{"compound": "Sc2InN3", "space_group": "P-3m1", "system": "+2% uniaxial strain along [0001], other dimensions held", "method": "DFT-PBE", "hole mass (harmonic mean over directions) [m_e]": 0.415}
{"compound": "PbAl₂HfO₆", "space_group": "I-42m", "method": "DFT-PBEsol", "hole mass (harmonic mean over directions) [m_e]": 0.740}
{"compound": "Mg₆Se₅Te", "space_group": "P3m1", "method": "revPBE", "hole mass (harmonic mean over directions) [m_e]": 0.541}
{"compound": "BaAl₂SnO₆", "space_group": "Imm2", "method": "DFT-PBE", "hole mass (harmonic mean over directions) [m_e]": 0.934}
{"compound": "CaCdF₄", "space_group": "P4/nmm", "method": "PBE+D3(BJ)", "hole mass (harmonic mean over directions) [m_e]": 1.220}
{"compound": "GaB5N3P3", "space_group": "P-6m2", "system": "at 1.5 GPa", "method": "rev-vdW-DF2", "hole mass (harmonic mean over directions) [m_e]": 0.195}
{"compound": "MgZn₅O₆", "space_group": "Cm", "system": "(001) plane strained biaxially by -1.2%", "method": "DFT-PBE", "hole mass (harmonic mean over directions) [m_e]": 0.579, "energy relative to the unstrained cell [meV/atom]": 2.474, "mean in-plane stress, positive in tension [GPa]": -2.550}
{"compound": "HfPbSiGeO₈", "space_group": "Imm2", "method": "DFT-PBEsol", "hole mass (harmonic mean over directions) [m_e]": 1.622}